DFT results

Q: What does DFT (r2SCAN) give for an O atom (bonded to 4 Zn; 3.07 Å from the defect) at interstitial H (charge +1; as a hydroxyl; nearest metals Zn at 2.5 Å, Zn at 2.5 Å, Zn at 2.6 Å, In at 2.7 Å and In at 3.2 Å) in amorphous In-Ga-Zn oxide (In:Ga:Zn = 2:1:3) (remark: such values missed their lab check; a learned potential made the glass; includes a lasting rearrangement of the glass)?
A: The nuclear quadrupole coupling constant C_Q of ¹⁷O is 2.16 MHz and the EFG asymmetry parameter η is 0.74.

Task: estimate the rev-vdW-DF2 on r2SCAN+rVV10 geometries result for the reaction As-Se + HCl → As-Cl + H-Se of one molecule with one As-Se bond in vitreous As2Se3 (at one 2.4 Å bond picked as typical, with the attacked As bonded to 3 Se, and the leaving Se to 1 Se and 1 As at an angle of 97° to the bond) (remark: barely checked against measurements; a learned potential made the glass; other bonds change too; probably about 0.2 eV too low, to judge by coupled cluster on molecules; the highest of 2 saddles).
Answer: activation barrier ΔE‡ referenced to the molecule's most stable precursor state at the bond 1.09 eV

Task: estimate the r2SCAN on HSE06 geometries result for the F_{O}-La_{Hf} associate in polar orthorhombic HfO2 [Pca21, orthorhombic] (charge -1, spin 1/2, on the O site with 3 Hf at a mean 2.10 Å, about C1 symmetry, nucleus: O with 4 Hf at 2.12 to 2.22 Å, 2.12 Å from the atom with the most spin) (remark: this charge is never the stable one; the electron may be partly the host's own).
Answer: CQ(¹⁷O) 0.86 MHz and Voronoi spin population of the atom 0.093 electrons

Q: What does HSE06 at r2SCAN's lattice give for the N_{O}-Si_{Y} associate in cubic Y2O3 [Ia-3, cubic] (charge +2, C1 symmetry, local vibrational mode: the 2nd highest of 5) (remark: its lab check passed, but had no case like this)?
A: The ω_harm is 820 cm⁻¹.